Compound & Space group & System & Functional & Remark & Result \\
\hline
TaFe₄Au & F4̄3m & gold-site indium, sublattice concentration 1/4 & MN15-L & - & density of states within about 0.4 eV of the Fermi level 0.653 states/eV per atom; spin polarisation near the Fermi level -41.11 %; net spin moment of the cell 36.55 μB; largest spin moment on one atom 2.804 μB \\
(1 0 0)-oriented BaPt₂Zn₂ surface & I4/mmm & 10.8 Å thick & HSE12s & doubtful & density of states within about 0.2 eV of the Fermi level 0.236 states/eV per atom \\
(0 1 0)-oriented LaNbO₄ surface & P2/c & 5.7 Å thick & DFT-r2SCAN & - & electron affinity 2.38 eV \\
Ni3Ti-type TiPd₃ & - & titanium-site bismuth (site 2 of 2), sublattice concentration 1/12 & DFT-PBEsol & doubtful: the average over energy may be far from the value at the Fermi level itself, and can even change the other way & density of states within about 0.4 eV of the Fermi level 0.442 states/eV per atom \\
MgSnO2 & Fmm2 & neutral O vacancy (site 2 of 2), 36-atom cell & DFT-r2SCAN & - & computed widest gap near the Fermi level 1.591 eV; computed gap between filled and empty levels 1.591 eV \\
(1 0 0)-oriented SnTe₃ surface & P4/nmm & 4.4 Å thick & PBEsol+D3 & doubtful: it includes the strain energy of another functional's geometry & surface energy 0.55 J/m² \\
In2AlSb3 & P1 & Ge substituting for Al, 1 in 6 & MACE-MPA-0 (machine-learned potential) & - & substitution energy 0.06 eV \\
Zn2SnGeAs4 & I-4 & - & SevenNet-0 (machine-learned potential) & - & volume 24.9 Å³ per atom \\
La₂AgCu & Pmn2₁ & - & SevenNet-0 (machine-learned potential) & doubtful: it relaxed to a cell whose proportions differ from the given one's by over 8% & volume 27.2 Å³ per atom \\
PdCuGaO₄ & Imma & neutral palladium vacancy, 28-atom simulation cell & DFT-HSE06 & - & computed widest gap near the Fermi level 2.099 eV; computed gap between filled and empty levels 2.099 eV; net spin moment of the cell 4 μB; largest spin moment on one atom 0.767 μB \\
FeBi₂O₆ & P4₂/mnm & bismuth-site antimony, sublattice concentration 1/8 & MVS & - & density of states within about 0.4 eV of the Fermi level 0.269 states/eV per atom; spin polarisation near the Fermi level 6.37 %; net spin moment of the cell 15.14 μB; largest spin moment on one atom 3.604 μB \\
(101̄0)-oriented Cd₆SSe₅ surface & P31m & 19.2 Å thick & Stillinger-Weber (force field) & - & surface energy 0.79 J/m² \\
YZnIn2 & P4/mmm & La substituting for Y, 1 in 8 & DFT-HSE06 & - & substitution energy 0.12 eV \\
(1 0 0)-oriented Hf₄CN surface & I4₁md & 3.8 Å thick & DFT-HSE06 & - & computed band gap 0.00 eV \\
GaMgBi₂ & P4/mmm & - & AM05 & doubtful & density of states within about 0.4 eV of the Fermi level 0.457 states/eV per atom \\
(112̄0)-oriented TbTlSe₂ surface & R3̄m & 4.1 Å thick & DFT-PBEsol & - & work function 4.53 eV \\